First-principles data

compound, symmetry, system, functional, remark, result
NH2/Mo3Si(110) adlayer system with Si termination, -, 1.35 nm² of surface per periodic cell, RPBE//rev-vdW-DF2, not checked against measurements; the surface itself rearranges, "mean formation energy per adsorbate (11.8 per nm², against NH3(g) and H2(g)) 0.17 eV; mean formation energy per adsorbate (14.8 per nm², against NH3(g) and H2(g)) 0.46 eV"
"amorphous Si2N2O with 1.7 NH2, 3.4 OH and 3.4 NH per nm²", -, "etch step (*NH)2(*O)Si(OH) + HCl(g) → (*NH)(*O)SiCl(OH) + *NH2 (HCl breaking the Si-N back bond), at the Si that starts bonded to O at 1.62, O at 1.66, N at 1.70 and N at 1.73 Å, whose 1.73 Å bond breaks, 1.18 nm² cell", rev-vdW-DF2//r²SCAN+rVV10, "r2SCAN+rVV10 missed its lab check on barriers; a higher saddle may lie on the way; its edge-sharing tetrahedra may be unusually reactive; one patch of a glass that a learned potential made; one site of one small amorphous model; the saddle covers only a later part of the step; the surface is metastable, as it has a lower form", transition-state energy (relative to the separated reactants) 0.04 eV
monoclinic HfO2, "P21/c, no. 14", "B_Hf, orientationally averaged, 1×10²⁰ cm⁻³ defects in the -1 charge state, B displaced on relaxation into an interstitial–vacancy-like pair, without phonon–carrier scattering", HSE06 (partly with r²SCAN force constants) + T-matrix and Boltzmann transport, the same calculation in r2SCAN missed its lab check on dopants that give free carriers; the defect's scattering is probably a little low; the host's anharmonic force constants fit less well than usual, reduction of the lattice thermal conductivity at 300 K 25 %; added thermal resistivity at 300 K 25 m K/kW
amorphous In-Ga-Zn-O (In:Ga:Zn = 2:2:1), -, "O atom (bonded to 3 In and 1 Ga at 1.93 to 2.30 Å), pristine structure from quench run 1", r²SCAN with semicore states, such values missed their lab check; a learned potential made the glass, quadrupole coupling C_Q of ¹⁷O -3.22 MHz
clean ruthenium (0001) surface, -, "reaction Si(nPr)Cl3 → SiC3H7Cl* + Cl* + Cl* (in which further bonds part too; Si(nPr)Cl3 = trichloro(propyl)silane), cell footprint 1.01 nm²", rev-vdW-DF2//r²SCAN+rVV10, r2SCAN+rVV10 missed its lab check on barriers, activation barrier (from the adsorbed state) 0.38 eV; transition-state energy (relative to the separated reactants) -0.45 eV
reaction RhO(cod)* → Rh(cod)* + O* on Rh(111), -, "cod: 1,5-cyclooctadiene", harmonic transition-state theory on r²SCAN+rVV10//rev-vdW-DF2, the same calculation in rev-vdW-DF2 missed its lab check on barriers; the slab's lower magnetic state isn't used, "log10 of the forward rate constant in s⁻¹ (200 °C) 11.5; log10 of the forward rate constant in s⁻¹ (300 °C) 11.7; log10 of the forward rate constant in s⁻¹ (400 °C) 11.9; log10 of the backward rate constant in s⁻¹ (300 °C, per site at unit coverages) 10.4"
wurtzite AlN, P63mc, "interstitial H next to interstitial N, charge 0, C1 symmetry, local vibrational mode: the 3rd highest of 4, mainly a stretch of N-N", PBEsol at r²SCAN's lattice, -, harmonic wavenumber 1103 cm-1
amorphous In-Ga-Zn-O (In:Ga:Zn = 10:1:1), -, "O atom (bonded to 4 In; 3.59 Å from the defect) at an O vacancy holding one H (charge +1; as H on metal; the missing O was bonded to 4 In; nearest metals In at 2.0 Å, In at 2.3 Å, In at 2.6 Å, In at 2.7 Å and Ga at 3.4 Å)", r²SCAN, such values missed their lab check; a learned potential made the glass, quadrupole coupling C_Q of ¹⁷O 2.33 MHz; field-gradient asymmetry η 0.71
one Kr atom on free-standing graphene with a six-atom hole (one ring) whose 6 rim atoms each carry one H, -, at the TS for diffusion through the layer, r²SCAN+rVV10, -, harmonic wavenumber of the guest with the sheet held still (highest mode) 195 cm-1; harmonic wavenumber of the guest with the sheet held still (2nd highest mode) 179 cm-1
gas-phase dissociation MoCpCl(CO)⁺ → MoCl(CO)⁺ + Cp, -, -, ωB97M-V//ωB97X-D3(BJ), not checked against measurements; a ground state's spin is unsure, dissociation energy at 0 K 4.80 eV
isolated system of one neutral niobium atom and one neutral rhodium atom, -, "pair energy minus the sum of the isolated-atom energies, lowest state found", scalar-relativistic CCSD(T), not checked against measurements, interaction energy (1 Å apart) 181.9 eV; interaction energy (1.1 Å apart) 108.3 eV; interaction energy (1.2 Å apart) 64.02 eV; interaction energy (1.3 Å apart) 36.52 eV; interaction energy (1.4 Å apart) 19.50 eV; interaction energy (1.5 Å apart) 9.065 eV
B11 ZrAg, P4/nmm, r2SCAN structure, LAK + Boltzmann transport with a constant relaxation time, the same calculation in r2SCAN missed its lab check on Hall coefficients for a constant mean free path; a component's sign depends on the scattering that is assumed, ordinary weak-field Hall coefficient at 295 K (negative if electron-like) (field along a) 0.751 ×10⁻¹⁰ m³/C; ordinary weak-field Hall coefficient at 295 K (negative if electron-like) (field along c) 1.16 ×10⁻¹⁰ m³/C; ordinary weak-field Hall coefficient at 295 K (negative if electron-like) (averaged over directions) 0.889 ×10⁻¹⁰ m³/C
the reaction Al(CH3)F2* → Al(CH3)F* + F* on Al/Co-terminated CoAl(110), -, -, rev-vdW-DF2, this method missed its lab check, activation barrier from the adsorbed reactant 0.60 eV; energy of the transition state relative to the gas-phase reactant -1.07 eV
"Mg-doped, O-deficient tetragonal ZrO2 (P42/nmc) with Mg on 6.25% of cation sites and compensating vacancies on 3.12% of O sites", -, "lattice-matched to the polar phase's (111) plane under -2% biaxial strain, own minimum-energy orientation, cation disorder from a single Zr30Mg2O62 SQS", r²SCAN+rVV10, not checked against measurements, shortest edge of the pseudocubic cell 5.071 Å; middle edge of the pseudocubic cell 5.080 Å; longest edge of the pseudocubic cell 5.142 Å
LuAgPb, "P-62m, no. 189", after r2SCAN structural relaxation, PBEsol + Boltzmann transport with a constant mean free path, the same calculation in r2SCAN missed its lab check; so anisotropic that a polycrystal's value can lie far from the mean, apparent carrier density from the size of the mean Hall coefficient at 295 K 0.435 ×10²² cm⁻³; Hall mobility at 295 K per nm of mean free path 1.91 cm²/(V s)
"SrTiO3 in the perovskite structure with 1 La and 1 Al substituting for Sr and Ti, respectively, per 4 f.u.", -, "lowest arrangement found, (110) film clamped to the lattice of SrRuO3, space group P1, pseudocubic axes a ≤ b", GGA-PBEsol, not checked against measurements; functionals disagree on how polar it is; for one orientation of the dopants; omits the quantum motion that keeps real SrTiO3 non-polar; includes local shifts around the defects, mean polar displacement of Ti along a 0.004 Å; mean polar displacement of Ti along b 0.035 Å; mean polar displacement of Ti along c 0.005 Å
the gas-phase reaction Al(CH3)3 + SiH(OSiH3)3 → AlH(CH3)2 + Si(CH3)(OSiH3)3, -, second reactant: a molecular model of a hydride; surface modeled: silica, r²SCAN-D4//ωB97X-D3(BJ), not checked against measurements, reaction enthalpy at 298 K -14.7 kJ/mol
zinc-blende BP, F-43m, "S on P's site, charge +1, no free-carrier scattering", PBEsol (partly with r²SCAN force constants) + T-matrix and Boltzmann transport, the same calculation in r2SCAN missed its lab check on dopants that give free carriers, threshold defect concentration (lowering the lattice thermal conductivity at 300 K by 10%) 2.8e+20 cm⁻³
gaseous RhH3, -, name: rhodium trihydride, ωB97X-D3(BJ), -, harmonic wavenumber (mode 1 of 6 in ascending order) 744 cm-1; harmonic wavenumber (mode 2 of 6 in ascending order) 744 cm-1; harmonic wavenumber (mode 3 of 6 in ascending order) 781 cm-1; harmonic wavenumber (mode 4 of 6 in ascending order) 2283 cm-1; harmonic wavenumber (mode 5 of 6 in ascending order) 2283 cm-1; harmonic wavenumber (mode 6 of 6 in ascending order) 2367 cm-1
gaseous LiI, -, name: lithium iodide, binary-encounter-Bethe (BEB) theory on Hartree-Fock orbitals with an ωB97M-V threshold, not checked against measurements, total electron-impact ionization cross section at 10 eV 1.20 Å²; total electron-impact ionization cross section at 12 eV 2.93 Å²; total electron-impact ionization cross section at 15 eV 4.96 Å²; total electron-impact ionization cross section at 20 eV 7.07 Å²; total electron-impact ionization cross section at 30 eV 8.92 Å²; total electron-impact ionization cross section at 50 eV 9.34 Å²
amorphous InGaZnO4 with a low mass density of 5.53 g cm⁻³, -, "In atom (neighbours O at 2.08, 2.09, 2.12, 2.16 and 2.18 Å; nearest metal Zn at 2.94 Å; 5.31 Å from the defect) at an O vacancy (charge +1; the missing O was bonded to 3 In and 1 Zn; nearest metals In at 1.9 Å, Zn at 2.2 Å, In at 2.5 Å, In at 2.8 Å and In at 2.9 Å)", r²SCAN, not checked against measurements; a learned potential made the glass; this method's Ga and In couplings were 30 to 70% too small in two measured radicals; the isotropic part lacks core polarization; this form is never the stable one in HSE06, isotropic ¹¹⁵In hyperfine coupling 158 MHz; principal ¹¹⁵In hyperfine value (smallest in size) 154 MHz; principal ¹¹⁵In hyperfine value (middle in size) 155 MHz; principal ¹¹⁵In hyperfine value (largest in size) 165 MHz
porous organosilicate glass (SiCOH) with two methyl groups to three Si (modelled as Si27C18O45H54), -, one CO2 molecule, rev-vdW-DF2 on r²SCAN+rVV10 geometries, "not checked against measurements; the glass is a bond-switching model; in some cells the gas only turns or shifts at the saddle, or the top is approximate, as no saddle converged, or a lower path may be missing, or one of the path's saddles is unconfirmed, so the barrier may be too low", "barrier to permeation (highest point of the easiest path through the glass, relative to the free gas, median over 5 cells) -0.16 eV; barrier to diffusion (highest point of the easiest path through the glass, relative to the lowest site, median over 5 cells) 0.20 eV"
gaseous CFI, -, name: fluoroiodomethylene, ωB97M-V//ωB97X-D3(BJ), not checked against measurements, vertical electron affinity 1.10 eV; adiabatic electron affinity 1.58 eV; anion vertical detachment energy 2.10 eV
GaAs, -, "C_Ga, neutral charge state, 1 unpaired electron, defect concentration 1 × 10²⁰ cm⁻³, T = 300 K, RTA", HSE06 (partly with r²SCAN force constants) + T-matrix and Boltzmann transport, "the same calculation in r2SCAN missed its lab check; leaves out scattering by the defect's spin or reorientation; the change in the bonds probably reaches beyond the atoms calculated; from a small supercell, whose images affect the defect strongly", phonon frequency (below which 50% of the heat is carried) 1.5 THz; phonon mean free path (below which 50% of the heat is carried) 250 nm